Calculated properties

| compound | space group | case | theory | remark | result |
|---|---|---|---|---|---|
| ordered Cd0.2Mg0.8O | I-4m2 | +1.6% (001) biaxial strain | r²SCAN+rVV10 | doubtful | harmonic average of the effective mass of holes over crystal directions 1.632 m_0 |
| PbMg5S3Se3 | Cm | at 8 GPa | HSE06@PBE | - | calculated Eg 2.3 eV |